Simulation summary

Calculations on the aqueous cleavage of the Si-Si bond of SiH(NH2)2-SiH3 (a cluster model of silicon-rich nitride) by HF2⁻ (1 M etchant, 3 more waters treated explicitly, associative channel) with LC-ωPBE-D3(BJ)/SMD//B3LYP-D4 (remark: this method missed its lab check; probably overstates the barrier, as another protonated group would leave first) yield a ΔG‡(25 °C, largest rise from reactants or any earlier minimum) of 71.9 kJ/mol and a base-10 logarithm of the per-bond Eyring rate in s⁻¹ at 25 °C and an etchant concentration of 1 mol L⁻¹ of 0.2.

Calculations on ZrCp(NMe2)3 adsorbed on Si(111), with one H on each top Si atom (0.87 intact molecules per nm²) with r2SCAN+rVV10 yield a shortest non-bonded adsorbate H to surface H distance of 2.25 Å, a maximum change in Zr–C bond length upon adsorption of 0.043 Å, a maximum change in C–H bond length upon adsorption of 0.012 Å and a maximum change in C–N bond length upon adsorption of -0.011 Å.